DFT results

crystal, symmetry, system, functional, remark, result
ZnCa₂Te₃, #164, -, r2SCAN+D4, -, cell volume per atom 29.0 Å³/atom
BiMgCaCl, #166, -, vdW-DF3-opt1, -, lowest zone-center optical phonon frequency (negative if imaginary) 48.19 cm-1
Pt₆MoMg, #123, -, HSE12, -, calculated band gap E_g 0.00 eV
K₅H₃F₂, #12, -, DFT (PBEsol), -, Debye temperature from elastic constants 321.2 K
Ti₂ScMgN, #123, -, HSE06 hybrid DFT, -, density of states N(E) averaged over approximately E_F ± 0.2 eV 0.452 states/eV per atom
MgCd3Zn3S7, R3m, -, PET-OMat-S (machine-learned potential), -, "lowest zone-center optical phonon frequency (negative if imaginary) 27.47 cm-1; Tr(κ_L)/3 at 300 K 7.404 W/(m·K); lattice thermal conductivity perpendicular to the c axis at 300 K 7.767 W/(m·K); c-axis lattice thermal conductivity at 300 K 6.676 W/(m·K); mean phonon thermal conductivity κ_ph at 300 K, excluding phonon-isotope scattering 7.656 W/(m·K)"
ZrHf₂Sc₉, #71, uniaxial strain ∥ [010]: -0.75%, DFT (PBEsol), -, lowest zone-center optical phonon frequency (negative if imaginary) 76.80 cm-1
Ni2InF8, C2/m, on the lattice of Pd2InF8, vdW-DF-cx, -, density of states N(E) averaged over approximately E_F ± 0.4 eV 0.506 states/eV per atom; spin polarisation near the Fermi level -7.95 %; maximum atom-resolved spin moment 1.239 Bohr magnetons
CdLu2SiO6, R-3, -, DFT (PBEsol), without LO-TO splitting, highest phonon wavenumber at q = 0 (without LO–TO splitting) 719 cm-1
HfSiC₂, #160, -, PBE0, -, calculated band gap E_g 2.77 eV
NbIrPb, F-43m, -, HSE06 hybrid DFT, -, calculated minimum direct band gap 1.908 eV
Sn2O3, P21/c, -2.25% biaxial strain in the (001) plane, r2SCAN meta-GGA, -, static k value 17.5